At the HSE06+D3 level, PbS2Sn (space group Pmn2_1) shows a magnetization M of 0.00 μB per atom. At the DFT-r2SCAN level, NbReTa2 (space group Fm-3m) shows a magnetization M of 0.00 μB per atom. At the r2SCAN+rVV10 level, Cs3P2 (space group C2/c) shows a magnetization M of 0.20 μB per atom. At the DFT-r2SCAN level, AlCNSi (space group Pmc2_1) shows a magnetization M of 0.00 μB per atom. At the DFT-r2SCAN level, C18Ga17Nb36Si (space group P-6m2) shows a magnetization M of 0.00 μB per atom. At the r2SCAN+rVV10 level, CsGeTaS5 (space group P-1) shows a magnetization M of 0.00 μB per atom. At the PBE0 level, Ag7Au8F32Tl (space group I422) shows a magnetization M of 0.00 μB per atom. At the DFT-r2SCAN level, O5U2 (space group C2/c) shows a magnetization M of 0.00 μB per atom. At the DFT-HSE06 level, SrPt7(SO4)8 (space group P-1) shows a magnetization M of 0.00 μB per atom. According to HSE06+D3, AuBr3Tl (space group Cmc2_1) has a magnetization M of 0.00 μB per atom. At the HSEsol level, CaCs7I24Pd4 (space group Cm) shows a magnetization M of 0.00 μB per atom. According to DFT-r2SCAN, Fe3Ni13 (space group Im-3m) has a magnetization M of 1.16 μB per atom. According to DFT-r2SCAN, Br2Na4O (space group I4/mmm) has a magnetization M of 0.00 μB per atom. At the DFT-r2SCAN level, AsInO3 (space group Pnma) shows a magnetization M of 0.00 μB per atom. At the DFT-r2SCAN level, BaO5Y2Zn (space group Pnma) shows a magnetization M of 0.00 μB per atom. According to DFT-r2SCAN, GaSb3O6 (space group Cmc21) has a magnetization M of 0.00 μB per atom. According to r2SCAN+rVV10, AsBi3Te6 (space group P2_1/m) has a magnetization M of 0.00 μB per atom. At the DFT-r2SCAN level, Au2F8Pb (space group I422) shows a magnetization M of 0.00 μB per atom. At the r2SCANh level, AlBi15O40Zr8 (space group P1) shows a magnetization M of 0.00 μB per atom. According to r2SCANh, AlBi6O36Y17 (space group P1) has a magnetization M of 0.00 μB per atom. According to r2SCAN+rVV10, Bi2InSr (space group P4/mmm) has a magnetization M of 0.00 μB per atom. According to r2SCAN+rVV10, IrSr3 (space group Cmcm) has a magnetization M of 0.00 μB per atom. At the r2SCAN+U level, CrO2 (space group Pnma) shows a magnetization M of 0.67 μB per atom. As measured, CrO2 (P42/mnm) has a saturation moment per atom of 0.69 μB (0 K). At the r2SCAN+rVV10 level, CaHgF4 (space group P4/mmm) shows a magnetization M of 0.00 μB per atom.